r2SCAN+rVV10 gives the etch step (*Si)GeCl3 + Cl(g) → *Si• + GeCl4(g) (Cl• breaking the last Ge-Si back bond, from the Ge side; once the site has reacted with 2 Cl2) on Si0.5Ge0.5(100)-(2×1) with one Cl per dimer atom (at a site where one Ge atom starts bonded to Cl at 2.17, Cl at 2.17, Cl at 2.17, Si at 2.52 Å, 1.22 nm² cell) (remark: includes the strain of a crowded layer; one random arrangement of the alloy; without the halogen atom's spin-orbit coupling) a ΔZPE of the transition state relative to the separated reactants of 0.00 eV, a ΔZPE_ads (before reaction) of 0.01 eV and a zero-point correction to ΔE_r, non-interacting reactants to non-interacting products of 0.01 eV.
r2SCAN+rVV10 gives a shorted capacitor of polar (Pca21) Hf0.5Zr0.5O2 (001) on Ti-ended TiN(111) and under Ta-ended TaN(111) (8 cation planes thick, ordered alloy, rock-salt TiN and rock-salt TaN strained to fit the film, abrupt single-domain model, polarization counted from cubic fluorite, at the top electrode) (remark: this method missed its lab check; an electrode reconstructed; includes any change in the interface's bonding) a change in electron Schottky barrier height on polarization reversal (P away from minus toward the electrode) of -0.80 eV and a λ_eff of -0.064 Å.
r2SCAN on HSE06 geometries predicts that the Cu_{i}–Ge_{Si} center in quartz (SiO2) [No. 154] (charge 0, spin 1/2, about C1 symmetry, nucleus: Cu with 2 O at 1.93 to 1.98 Å and 1 Ge at 2.33 Å, part of the defect and with the most spin) (remark: this charge is never the stable one) has a net spin within the atom's Voronoi cell of 0.314 electrons.
r2SCAN on HSE06 geometries gives the V_{O}–Si_{Hf} center in hafnon (HfSiO4) (charge -1, spin 1/2, about C1 symmetry, nucleus: O with 1 Si at 1.61 Å and 1 Hf at 2.02 Å, 2.54 Å from the atom with the most spin) (remark: in a test radical the isotropic part was over 25% off the all-electron value) an isotropic part of the ¹⁷O hyperfine tensor of -25.2 MHz and a ¹⁷O anisotropic hfi parameter (A∥ − a)/2 of -5.41 MHz.
PBEsol ΔSCF on r2SCAN+rVV10 geometries predicts that a surface O atom (bonded to 3 Hf, and to Mo of the adsorbate; 1.6 Å below the adsorbate-free surface's top heavy atom) beside the adsorbed product of the step O-H* + O-MoO2Cl* → (O)2MoO2* + HCl (earlier: MoO2Cl2 binds at O-H and loses Cl as HCl) on hydroxylated monoclinic HfO2(-111) surface (2.3 terminal OH/nm², 2.3 bridging OH/nm²) (coverage 0.76 per nm²) (remark: its lab check passed, but had no case like this; the product may have lower forms) has an O 1s binding energy (referenced to the vacuum level of the adsorbate-free surface, calibrated to one measured line) of 534.86 eV and an O 1s binding energy shift relative to the substrate peak of -0.49 eV.
a mean-field microkinetic model on optB88-vdW//rev-vdW-DF2 (worse than guessing on published processes) gives thermal ALD of Mo on Mo(321) using bis(ethylbenzene)molybdenum followed by O3 (doses: 10 Pa for 2 s then 100 Pa for 10 s, with 5 s purges, PhEt: ethylbenzene) (remark: this model missed its lab check; the growth of metal is probably false, as such processes give oxides; every site acts as a step edge in the model; the precursor already loosens a ligand as it lands; the model has no sink for the precursor's carbon, so any that stays limits growth; saturation is unsure, as dense layers rebuild the surface; no growth of Mo, with solid MoO2 favoured; that may be false, as this functional puts deposition too far uphill; the lack of growth may be false, as a ligand can't leave in the model) a net number of Mo atoms deposited per unit area per cycle at 100 °C of 0.00 atoms/nm², a net number of Mo atoms deposited per unit area per cycle at 200 °C of 0.00 atoms/nm² and a net number of Mo atoms deposited per unit area per cycle at 300 °C of 0.00 atoms/nm².
HISS + transition-state theory with r2SCAN prefactors gives O-site vacancy in an amorphous InGaZnO4 model cooled at 3 K/ps (mean over sites) (remark: a learned potential made the glass; not checked against measurements) a log10(rate/s⁻¹) at T = 100 °C, vacancy migration by the lowest-barrier single hop, charge +2 of 2.0, a log10(rate/s⁻¹) at T = 250 °C, vacancy migration by the lowest-barrier single hop, charge +2 of 5.2 and a log10(rate/s⁻¹) at T = 400 °C, vacancy migration by the lowest-barrier single hop, charge +2 of 6.9.
HISS + one-dimensional multiphonon theory with HSE06 coupling gives the V_{N}–Hf_{Al} center in AlN (net spin 1 μB at charge -1 and 0 μB at charge -2) (remark: other routes probably dominate; such values missed their lab check badly, and real capture can be far faster) a σ_n (direct multiphonon, 300 K, q = -1) of 7.2e-22 cm².
PBEsol ΔSCF on r2SCAN geometries gives the H_{i}–As_{Te} center in CdTe (charge 0, atom: As with 1 H at 1.54 Å and 3 Cd at 2.62 Å, part of the defect) (remark: such values missed their lab check) an As 3d BE shift referenced to the arsenic-on-tellurium defect with charge -1 of 0.92 eV.
rev-vdW-DF2 gives surface reaction Al(CH3)2* → Al(CH3)* + CH3* over Al-terminated D0_23-ZrAl3(110) (remark: this method puts whole depositions too far uphill) a reaction energy E_rxn, non-interacting separate adsorbates of -0.11 eV.
HISS gives interstitial H near the interface of amorphous HfO2 on amorphous In2O3 (3.4 Å into the amorphous HfO2 from interface 1, bonded to 1 O at charge +1, bonded to 2 Hf at charge -1) (remark: one site in one model; shallow levels aren't counted; its depth differs with its charge) a charge state stable throughout the band gap of amorphous In2O3 of 1 e.
r2SCAN+rVV10 gives the reaction Ta-N-H* + AlMe3 → Ta-N-AlMe2* + CH4 (next cycle's ligand exchange; following N-H* + TaCl5 → N-TaCl4* + HCl and then N-TaCl4* + NH3 → N-TaCl3(NH2)* + HCl and then N-TaCl3(NH2)* + NH3 → N-TaCl2(NH2)2* + HCl and then N-TaCl2(NH2)2* + NH3 → N-TaCl(NH2)3* + HCl and then N-TaCl(NH2)3* + NH3 → N-Ta(NH2)4* + HCl; the grafted Ta is bonded to one NH of the surface) on β-Si3N4(0001) surface with 6.0 NH2/nm² and 6.0 NH/nm² (1.50 nm² cell) a length of the newly formed Al–N bond in the product of 1.87 Å.